DFT results

formula, symmetry, theory, remark, energy relative to the composition-weighted average of RaBi2O6 and RaSb2O6 in their P-31m forms [meV per atom]
BiRaSbO6, No. 5, OFR2, doubtful: it includes the strain energy of another functional's geometry, 2.780